Crystal & System & Method & Remark & Core-level Ru 3d5/2 binding energy (from the Fermi level, calibrated to one measured line) [eV] & Core-level Ru 3d5/2 binding-energy shift (relative to the substrate's own line) [eV] & Initial-state part of the Ru 3d5/2 shift (relative to the substrate's own line) [eV] & Final-state (screening) part of the Ru 3d5/2 shift (relative to the substrate's own line) [eV] \\
\hline
clean Ru(0001) surface & surface Ru atom (bonded to 9 Ru, and to Cl and Mo of the adsorbate; 0.1 Å above the adsorbate-free surface's top heavy atom; one of 2 alike) beside intact adsorbed MoCl5, areal coverage of 0.99 per square nanometer & r2SCAN ΔSCF on r2SCAN+rVV10 geometries & its lab check passed, but had no case like this & 279.77 & -0.22 & -0.18 & -0.04 \\